PBE gives germanium on the silicon site in cubic SrSi2 (1 in 16) (remark: doubtful: it includes the strain energy of another functional's geometry) a substitution energy E_sub of -0.06 eV.
PBE predicts that zirconium on the hafnium site in HfSnO4 (space group I4_1/amd, No. 141) (1 in 4) has a substitution energy E_sub of 0.11 eV.
PBE+D3(BJ) gives aluminum on the tin site in tetragonal SnO (under -0.75% of biaxial strain in the (001) plane, 1 in 16) a substitution energy E_sub of -1.22 eV.
PET-OMat-S+D3(BJ) (machine-learned potential) gives Se substituting for P (next to 3 Al and 1 Ga) in Ga2AlP3 (space group P63mc) (1 in 18) a substitution energy E_sub of 0.09 eV.